Task: estimate the DFT-HSE06 result for ordered Rb<sub>0.5</sub>Na<sub>0.5</sub>TaO<sub>3</sub> (Fm-3m, #225).
Answer: calculated electronic band gap 3.54 eV

Q: What does r2SCAN+D4 give for La<sub>2</sub>GaTe (Cmcm, #63)?
A: The density of states within about 0.2 eV of the Fermi energy is 0.671 states/eV per atom.